Calculated properties

Crystal	Case	Theory	Remark	Result
aqueous cleavage of the B-O bond of B(OH)2-OPO(OH)2 (a cluster model of borophosphosilicate glass) by HF	explicit solvation by 3 further H2O, 1 mol dm⁻³ etchant, by an associative mechanism	ωB97M-V/SMD//B3LYP-D4	this method missed its lab check	electronic energy of the reactant complex relative to the separated reactants -60.2 kJ/mol; electronic energy of the first transition state relative to the separated reactants (B-F forms and H transfer) -32.4 kJ/mol; electronic energy of the intermediate relative to the separated reactants (adduct) -79.0 kJ/mol; electronic energy of the second transition state relative to the separated reactants (B-O breaks) -62.0 kJ/mol; electronic energy of the product complex relative to the separated reactants -73.9 kJ/mol
cleavage of the Sn–O bond of Sn(OH)3–OSi(OH)3, a molecular model of tin silicate, by H2O2 in aqueous solution with retention of the O–O linkage	3 additional explicit water molecules, 1 M etchant, pathway in which the metal first binds the incoming group	ωB97M-V/SMD//B3LYP-D4	this method missed its lab check; includes the metal's uptake of water; the metal may hold too few waters; forms with a further bridge, which can be much lower, were left out	electronic energy of the reactant complex relative to the separated reactants -116.1 kJ/mol; electronic energy of the first transition state relative to the separated reactants (Sn-O forms) -86.8 kJ/mol; electronic energy of the first intermediate relative to the separated reactants (with the bond whole and a new group other than water on the metal) -102.2 kJ/mol; electronic energy of the second transition state relative to the separated reactants (2 H transfers) -72.0 kJ/mol; electronic energy of the second intermediate relative to the separated reactants (with the bond whole and a new group other than water on the metal) -87.6 kJ/mol; electronic energy of the third transition state relative to the separated reactants (Sn-O breaks) -66.8 kJ/mol